First-principles data

[harmonic transition-state theory on RPBE//rev-vdW-DF2] elementary step CH3CH2OH* → CH3CH2O* + H* on (CH3)3CN-covered Mo(110) with 2.9 preadsorbed (CH3)3CN per nm², slab area 1.75 × 10⁻¹⁴ cm² per cell: log10(k_rev/s⁻¹) at 300 °C, per site at unit coverages = -1.1
[harmonic transition-state theory on RPBE//rev-vdW-DF2] the reaction SiH3Cl* → SiH3* + Cl* on Si-terminated CoSi2(111) precovered with 1.3 iPr-amd per nm², 1.49 nm² cell, iPr-amd: N,N'-diisopropylacetamidinate: log10(k_rev/s⁻¹) at 300 °C, per site at unit coverages = -3.8, log10 γ (reaction probability per gas-phase collision with the surface, no blocking by the layer, 300 °C) = -20.0
[harmonic transition-state theory on RPBE//rev-vdW-DF2] the reaction O2* → 2 O* on Ru(0001) precovered with 5.9 CO per nm², 1.02 nm² cell (remark: no saddle, as the path falls straight to the products): log10(k_rev/s⁻¹) at 300 °C, per site at unit coverages = -16.8
[harmonic transition-state theory on optB88-vdW//rev-vdW-DF2] transfer of one hydrogen atom from SiH3Cl* to the surface, leaving SiH2Cl*, on Cl-modified CoSi(100) (Co/Si-terminated, 8.5 preadsorbed Cl/nm²), slab area 1.17 × 10⁻¹⁴ cm² per cell (remark: the same calculation in rev-vdW-DF2 missed its lab check on clean surfaces' barriers; the surface itself rearranges; the layer rearranges into a higher form than its reference, and a lower one may exist): log10(k_rev/s⁻¹) at 300 °C, per site at unit coverages = 10.2
[harmonic transition-state theory on r2SCAN+rVV10//rev-vdW-DF2] AlH(CH3)2* → AlH(CH3)* + CH3* on Cl-precovered (6.6 nm⁻²) Al/Co-terminated CoAl(110), slab area 0.91 × 10⁻¹⁴ cm² per cell (remark: the same calculation in rev-vdW-DF2 missed its lab check on clean surfaces' barriers; a bond is so stretched that an adsorbate may be little more than its pieces; an adsorbed state may be short-lived; the barrier may be too high, as the path starts above the reactants' lowest state; the slab's lower magnetic state isn't used; further bonds break past the saddle): log10(k_rev/s⁻¹) at 300 °C, per site at unit coverages = 6.8
[harmonic transition-state theory on r2SCAN+rVV10//rev-vdW-DF2] reaction ZrHCpCl2* + H* → ZrCpCl2* + H2* on Al-terminated D023-ZrAl3(110) (remark: the same calculation in rev-vdW-DF2 missed its lab check on barriers): log10(k_rev/s⁻¹) at 300 °C, per site at unit coverages = 3.9
[harmonic transition-state theory on r2SCAN+rVV10//rev-vdW-DF2] the reaction SiI3N(C(CH3)(NCH3))(CH3)* → SiI2N(C(CH3)(NCH3))(CH3)* + I* on Sc/Si-terminated ScSi(010) (axes c < a < b) (remark: the same calculation in rev-vdW-DF2 missed its lab check on barriers; it probably has a faster way to split; no saddle, as the path falls straight to the products; a reactant or product has no intact minimum; further bonds break past the saddle): log10(k_rev/s⁻¹) at 300 °C, per site at unit coverages = -12.2
[harmonic transition-state theory on optB88-vdW//rev-vdW-DF2] surface step SiI3N(C(CH3)(NCH3))(CH3)* → Me-amd* + SiI3* on the Ni/Si-terminated NiSi(010) surface (axes b < a < c), Me-amd: N,N'-dimethylacetamidinate (remark: the same calculation in rev-vdW-DF2 missed its lab check on barriers; an adsorbate has partly split; the path may rise further; only an estimate, as no saddle converged; further bonds break past the saddle): log10(k_rev/s⁻¹) at 300 °C, per site at unit coverages = -6.9
[harmonic transition-state theory on rev-vdW-DF2] the reaction HI* → H* + I* on Si-terminated tetragonal WSi2(112) precovered with 14.5 O per nm², 1.24 nm² cell (remark: this method missed its lab check on clean surfaces' barriers; the surface itself rearranges; the layer rearranges into a lower form than its reference; the layer has a lower arrangement that the search missed; the barrier may be too high, as the path starts above the reactants' lowest state; the layer rearranges into a higher form than its reference, and a lower one may exist; may include a further rebuilding of the surface): log10(k_rev/s⁻¹) at 300 °C, per site at unit coverages = -10.0
[harmonic transition-state theory on r2SCAN+rVV10//rev-vdW-DF2] the reaction MoO* → Mo* + O* on Si-terminated Mo3Si(110) precovered with 14.8 Si per nm², 1.35 nm² cell (remark: the same calculation in rev-vdW-DF2 missed its lab check on clean surfaces' barriers; the surface itself rearranges; the layer has a lower arrangement that the search missed; the barrier may be too high, as the path starts above the reactants' lowest state; the saddle has no imaginary mode on a rigid slab; a lower path, on which other bonds change too, may exist): log10(k_rev/s⁻¹) at 300 °C, per site at unit coverages = 0.1
[harmonic transition-state theory on RPBE//rev-vdW-DF2] step Rh(1,5-COD)(Cp)* ⟶ Rh(cyclo[CCHCHCHCH])(1,5-COD)* + H* on the (100) surface of Rh, cod: 1,5-cyclooctadiene (remark: an adsorbate's ring lies on the surface, and has nearly left its metal): log10(k_rev/s⁻¹) at 300 °C, per site at unit coverages = -4.4
[harmonic transition-state theory on rev-vdW-DF2] reaction cyclo[C(CHCH2)CHCHCHCH]* → cyclo[C(CCH2)CHCHCHCH]* + H* on Ni-terminated δ-Ni2Si(100) (axes b < a < c) precovered with 15.3 Si per nm², slab area 1.05 × 10⁻¹⁴ cm² per cell (remark: this method missed its lab check on clean surfaces' barriers; the surface itself rearranges; the barrier may be too high, as the path starts above the reactants' lowest state): log10(k_rev/s⁻¹) at 300 °C, per site at unit coverages = 2.2